## InGaS2 (P63mc)
SevenNet-l3i5+D3(BJ) (machine-learned potential) results
Hill shear modulus: 13.65 GPa
Young's modulus E in the Hill approximation: 36.53 GPa
c11: 79.63 GPa
c12: 38.30 GPa
c13: 17.16 GPa
c33: 51.36 GPa

## ordered Cd0.5Zn0.5O (P-4m2, tetragonal)
DFT (PBE) results
Hill shear modulus: 27.00 GPa
Young's modulus E in the Hill approximation: 74.80 GPa
c11: 158.1 GPa
c12: 63.91 GPa
c13: 100.7 GPa
c33: 134.2 GPa

## Mg2TiGeO6 (R3, rhombohedral)
rigid-ion Morse (force field) results
Hill shear modulus: 84.60 GPa
Young's modulus E in the Hill approximation: 218.7 GPa
c11: 349.6 GPa
c12: 136.4 GPa
c13: 85.53 GPa
c33: 284.1 GPa

## Ga2AlAs3 (P3m1, trigonal)
DFT-LDA results
Hill shear modulus: 44.08 GPa
Young's modulus E in the Hill approximation: 110.6 GPa
c11: 142.0 GPa
c12: 45.92 GPa
c13: 37.00 GPa

## FeCoB (Ima2)
PET-OMat-S (machine-learned potential) results
Hill shear modulus: 122.6 GPa
Young's modulus E in the Hill approximation: 314.5 GPa
Poisson's ratio (Voigt–Reuss–Hill average): 0.283
vL (polycrystal): 7.187 km s⁻¹
transverse sound velocity vt of the polycrystalline aggregate: 3.956 km s⁻¹
ΘD (elastic): 634.1 K

## Cd4Zn2S3Se3 (P3m1, trigonal)
Stillinger-Weber (force field) results
Hill shear modulus: 36.73 GPa
Young's modulus E in the Hill approximation: 92.72 GPa
c11: 116.5 GPa
c12: 42.20 GPa
c13: 36.63 GPa
c33: 121.0 GPa

## Zr2FePd3 (R-3m, rhombohedral)
EAM (force field) results
Hill shear modulus: 59.87 GPa
Young's modulus E in the Hill approximation: 163.4 GPa
c11: 304.9 GPa
c12: 169.6 GPa
c13: 151.7 GPa
c33: 267.5 GPa

## BaSrZrNbO6 (P4mm, tetragonal)
SevenNet-0 (machine-learned potential) results
Hill shear modulus: 71.34 GPa
Young's modulus E in the Hill approximation: 184.7 GPa
c11: 283.2 GPa
c12: 83.35 GPa
c13: 84.08 GPa
c33: 280.1 GPa